First-principles data

compound & space group & system & functional & result \\
\hline
BaSrPt2Sn6 & Amm2 & - & PBEsol & D(E) averaged from about 0.4 eV below to about 0.4 eV above EF 0.359 states/eV per atom; highest Γ-point phonon frequency of the simulation cell 191.6 cm-1; excess enthalpy over a mechanical mixture of I4mm BaPtSn3 and I4mm SrPtSn3 0.345 meV/atom \\
ZrS & P4/nmm & Au substituting for Zr, 1 in 16 & PBEsol & D(E) averaged from about 0.4 eV below to about 0.4 eV above EF 0.542 states/eV per atom \\